## Ta3Mo5 in Im-3m
MGGAC results
density of states within about 0.4 eV of the Fermi level: 0.573 states/eV per atom

## HfPt2Ni in P4/mmm
PBEsol results
density of states within about 0.4 eV of the Fermi level: 0.282 states/eV per atom

## Cu2MgSi2Sr in P-3m1, neutral H interstitial, supercell of 24 atoms
r2SCAN results
density of states within about 0.4 eV of the Fermi level: 0.338 states/eV per atom

## Sc5S6 in C2/m, Mo substituting for Sc (site 3 of 3), 1 in 15
GAM results
density of states within about 0.4 eV of the Fermi level: 0.458 states/eV per atom

## TaPd in P4/nmm
BEEF-vdW results
density of states within about 0.4 eV of the Fermi level: 0.642 states/eV per atom

## IrNi in R-3m, Au substituting for Ni, 1 in 16
HSE06 results
density of states within about 0.4 eV of the Fermi level: 0.804 states/eV per atom

## D022 vanadium trialuminide, Ir-on-vanadium substitution, 1 out of 9
vdW-DF-cx results
density of states within about 0.4 eV of the Fermi level: 0.334 states/eV per atom

## Te4Ti5 in I4/m
HSE12 results
density of states within about 0.4 eV of the Fermi level: 0.524 states/eV per atom

## GaNi2Ti in P4/mmm, neutral Ga on the Ni site, supercell of 32 atoms
PBEsol results
density of states within about 0.4 eV of the Fermi level: 0.722 states/eV per atom

## Co4MoTi5 in P4/mmm, neutral Ti-site vacancy (site 2 of 3), supercell of 40 atoms
r2SCAN results
density of states within about 0.4 eV of the Fermi level: 0.952 states/eV per atom

## Pt5PbSi in P4/mmm, Bi substituting for Si, 1 in 4
PBEsol results
density of states within about 0.4 eV of the Fermi level: 0.262 states/eV per atom

## Ge5Ni7PtSi3 in Pm, Mn-on-Ni substitution (site 2 of 7), 1 out of 14
PBEsol results
density of states within about 0.4 eV of the Fermi level: 0.336 states/eV per atom
spin polarisation near the Fermi level: -9.29 %
net spin moment of the cell: 1.052 μB
largest spin moment on one atom: 1.182 μB

## WC-type molybdenum monocarbide, Au-on-Mo substitution, 1 out of 18
vdW-DF3-opt2 results
density of states within about 0.4 eV of the Fermi level: 0.295 states/eV per atom

## AgIn3Rh2Y3 in P31m, neutral In-site vacancy, supercell of 27 atoms
N12 results
density of states within about 0.4 eV of the Fermi level: 0.628 states/eV per atom

## ordered In0.75Ga0.25P0.5Sb0.5 in Pm
optB88-vdW results
density of states within about 0.4 eV of the Fermi level: 0.120 states/eV per atom

## In2OSc2Y2 in I4/mmm
SG4 results
remark: doubtful: the average over energy may be far from the value at the Fermi level itself, and can even change the other way
density of states within about 0.4 eV of the Fermi level: 0.584 states/eV per atom